Task: estimate the DFT-r2SCAN result for Be migration by the vacancy mechanism in WC (space group P-6m2) (on C's site, paired with a vacancy of C) (remark: this method missed its lab check).
Answer: Q at fixed vacancy concentration 2.90 eV